[PBE+D3(BJ)] trigonal ordered GaTe₀.₂₅Se₀.₇₅ (P3m1), (0001)-plane biaxial strain: -0.5%: CBM effective mass = 0.09 mₑ
[HSEsol] monoclinic yttrium aluminum nitride YAlN₂ (Cm), constrained to the InAlN₂ lattice: calculated bandgap energy = 2.83 eV